[r2SCAN+rVV10] Ag2In2Te3S (C2, monoclinic), at 300 K: median mean free path of heat-carrying phonons = 34 nm, median group velocity of heat-carrying phonons = 1.5 km/s, median τph (heat carriers) = 21 ps
[r2SCAN] Cs2AgPbF6 (Fm-3m, cubic): average on-site force constant of Cs = 28 N/m, average on-site force constant of Ag = 122 N/m, average on-site force constant of Pb = 182 N/m, average on-site force constant of F = 41 N/m
[r2SCAN + SOC] HfGeO4 (I4_1/amd, tetragonal), holes: absolute Seebeck coefficient S(T = 900 K) at doping level N = 1e+18 cm⁻³ = 860 uV/K, absolute Seebeck coefficient S(T = 900 K) at doping level N = 1e+19 cm⁻³ = 662 uV/K, absolute Seebeck coefficient S(T = 900 K) at doping level N = 1e+20 cm⁻³ = 464 uV/K, absolute Seebeck coefficient S(T = 900 K) at doping level N = 1e+21 cm⁻³ = 269 uV/K
[HSE06 + SOC] Ba2GaSnAs (P21/m), holes: absolute Seebeck coefficient S(T = 600 K) at doping level N = 1e+18 cm⁻³ = 91 uV/K, absolute Seebeck coefficient S(T = 600 K) at doping level N = 1e+19 cm⁻³ = 186 uV/K, absolute Seebeck coefficient S(T = 600 K) at doping level N = 1e+20 cm⁻³ = 110 uV/K, absolute Seebeck coefficient S(T = 600 K) at doping level N = 1e+21 cm⁻³ = 26 uV/K